Computed values

hybrid DFT (HSE06) run on La4SnSbTe2 (space group P2/m, no. 10), lattice fixed to that of La4SnAsTe2 finished: bulk modulus = 64 GPa
GAM run on La3LuBiSb3 (space group Amm2, no. 38) finished: density of states within about 0.2 eV of the Fermi level = 0.162 states/eV per atom